GaI2 (space group C2), Br at the I position (BrI) (site 2 of 2), 1 of 16 replaced by DFT (PBEsol) => substitution energy -0.37 eV
Cd4SeTe3 (space group Pc), S substituting for Te (site 2 of 3), 1 in 12 by PET-OMat-S (machine-learned potential) => substitution energy -0.26 eV
CaC6 (space group P63/mmc), Zr substituting for Ca, 1 in 8 by MS-B86bl (remark: doubtful: it includes the strain energy of another functional's geometry) => substitution energy 1.08 eV
Zr2Ni3CuGa2 (space group P3m1), Sn at the Ga position (SnGa) (next to 3 Cu and 3 Ni), 1 of 8 replaced by HSE06 hybrid DFT (remark: doubtful: it includes the strain energy of another functional's geometry) => substitution energy 0.28 eV
SnSiGe2 (space group Pmc21), In substituting for Sn (site 2 of 2), 1 in 8 by DFT-LDA (remark: doubtful: it includes the strain energy of another functional's geometry) => substitution energy 0.28 eV
WO3 (space group P4/nmm), Ir at the W position (IrW), 1 of 8 replaced by DFT (PBEsol) (remark: doubtful) => substitution energy 7.16 eV
Ca2Pt2Sn (space group C2/m), As substituting for Sn, 1 in 6 by r²SCAN+D3(BJ) => substitution energy -0.30 eV
Cd5Zn2S7 (space group P1), Hg at the Cd position (HgCd) (site 5 of 5), 1 of 10 replaced by HSE06 hybrid DFT (remark: doubtful: it includes the strain energy of another functional's geometry) => substitution energy 1.08 eV
MgBeSi2As4 (space group I-4), Sb substituting for Si (site 2 of 2), 1 in 16 by PET-OMAD-S (machine-learned potential) => substitution energy 0.83 eV
In3Ga3As5Sb (space group Pmm2), Pb at the In position (PbIn) (next to 4 As), 1 of 6 replaced by DFT-LDA (remark: doubtful: it includes the strain energy of another functional's geometry) => substitution energy 1.17 eV
Au2Cu (space group I4/mmm), Ga substituting for Au, 1 in 18 by HSE06 hybrid DFT => substitution energy -0.23 eV
delafossite CuAlO2 (space group R-3m), W at the Al position (WAl), 1 of 13 replaced by r2SCAN meta-GGA => substitution energy 6.23 eV